Simulation summary

Calculations on subsurface interstitial N under the Si-terminated TaSi2(10-12) surface (the most weakly bound atom of an adsorbed layer of 4.9 N atoms/nm² (5 per cell), with the others left on the surface, most stable site up to 2.15 Å deep) with r²SCAN+rVV10 on rescaled rev-vdW-DF2 geometries (remark: the same calculation in rev-vdW-DF2 missed its lab check on pure metals) yield an E_rel with respect to N_ads of 0.50 eV.